Computed values

When Mn3GeO4 (Pmn2_1) is calculated with r²SCAN+U, the energy above hull is 177 meV/atom and the density is 4.53 g/cm³.

When YMg2Au4Al (R-3m) is calculated with r²SCAN, the nearest neighbours (Au–Al) is 2.68 Å, the nearest neighbours (Mg–Au) is 2.73 Å and the nearest neighbours (Y–Au) is 3.05 Å.

We ran r²SCAN+rVV10 shifted to the HSE06 gap on Cs6AuH2Br3 (C2/m) and found that its onset of direct absorption at 1 per μm is 3.80 eV, its computed onset above band gap is 0.20 eV, its onset of direct absorption at 10 per μm is 4.48 eV, its direct absorption at 589 nm is 0.00 per μm and its efficiency of an ideal solar cell 0.5 μm thick by direct absorption is 0.3 %.

When CoGeO3 (R-3) is calculated with r²SCAN+U, the mean electron mass is 0.40 m_e.